Simulation summary

Formula, System, Method, Remark, "Infrared intensity (per cell, summed over both in-plane directions) [km/mol]"
(101)-oriented alpha-cristobalite SiO2 with 4.9 Q3 Si-OH surface sites per nm², "band of the Si-O stretch of OH bonded to Mg and Si (one mode per cell) at the reacting site after the step O-SiMe3* + MgCp2 → O-Mg(C5H5)* + Si(C5H5)Me3 (earlier: SiMe3(NMe2) binds at O-H and loses NMe2 as HNMe2), 1.6 nm² surface cell", PBEsol, "not checked against measurements; the product may have lower forms; rough, from few k-points", 73